Calculated properties

1. CH2-bridged OSG (SiCOH) with CH2 at 25% of the bridging sites (modeled as Si32C16O48H32), one N2 molecule, in the ring of 7 Si, 1 C and 6 O atoms forming one cell's bottleneck, centered 1.53 Å from the closest atom of the undeformed glass, with a closest contact of 2.38 Å between N and H: transition-state theory on r²SCAN+rVV10 (remark: not checked against measurements; the glass is a bond-switching model; the top is approximate, as no saddle converged; uncertain by an order of magnitude or more; a real film may be far more permeable) log10 P at 25 °C for that cell (dilute-gas permeability P in mol/(m·s·Pa)) -31.5, log10 P at 200 °C for that cell (dilute-gas permeability P in mol/(m·s·Pa)) -25.5, log10 P at 400 °C for that cell (dilute-gas permeability P in mol/(m·s·Pa)) -22.3